Calculated properties

At the DD-RSH-CAM level, Fe on Zr's site in Pb2ZrTiO6 in R3m shows a shortest Fe–O separation, defect charge -3 of 1.99 Å, an off-center displacement of Fe (charge state -3) of 0.05 Å, a shortest Fe–O separation, defect charge -4 of 2.03 Å and an off-center displacement of Fe (charge state -4) of 0.13 Å.